Computed values

According to DD-PBE0 on HSE06 geometries, a technetium-for-germanium substitution in rutile GeO2 in P4_2/mnm (charge +1, spin 1, about C2h symmetry, nucleus: Ge with 6 O at 1.85 to 1.91 Å, 2.93 Å from the atom with the most spin, mean of 2 alike) (remark: the ground state is unsure) has a nuclear quadrupole coupling constant CQ of ⁷³Ge of 15.6 MHz and an integrated spin magnetization in the atom's Voronoi volume of 0.013 electrons.